DFT results

La2LuAg in I4/mmm
functional: GGA-PBEsol
formation energy: -0.1 eV per atom

TiTa2NiSi4 in Pmm2
functional: r2SCAN meta-GGA
remark: doubtful: it relaxed to a cell whose proportions differ from the given one's by over 8%
formation energy: -0.3 eV per atom

In4Sn4SbP3 in P-43m
functional: HSE06 hybrid DFT
remark: doubtful: it includes the strain energy of another functional's geometry
formation energy: 0.4 eV per atom

Ni2AgCuAl6 in P3m1
functional: DFT-LDA
remark: doubtful: it includes the strain energy of another functional's geometry
formation energy: -0.4 eV per atom

Al4CN2S in I-42m
functional: HSE06 hybrid DFT
formation energy: -1.0 eV per atom

Mo2CoPt2CuAl2 in P-4m2
functional: N12
remark: doubtful: it includes the strain energy of another functional's geometry
formation energy: -0.2 eV per atom

NbWMo2 in Fm-3m
functional: RPA@r²SCAN
formation energy: -0.1 eV per atom

rock-salt PuSb
functional: GGA-PBEsol
formation energy: -0.7 eV per atom
observed: formation enthalpy -150 kJ/mol, or -0.77732 eV/atom (298 K)

Sn2Cd2Se3Te in C2/m
functional: PET-MAD-S 1.6+D3(BJ) (machine-learned potential)
formation energy: -0.5 eV per atom

GaCoF6 in R-3
functional: r²SCAN+rVV10
formation energy: -2.5 eV per atom

Zr3Ti3Sn2Ga in P-62m
functional: DFT-LDA
remark: doubtful: it includes the strain energy of another functional's geometry
formation energy: -0.5 eV per atom

Ti2Cr2C3 in R-3m
functional: r2SCAN meta-GGA
remark: doubtful: a missing or small moment may come from starting with too little spin, or none
formation energy: -0.2 eV per atom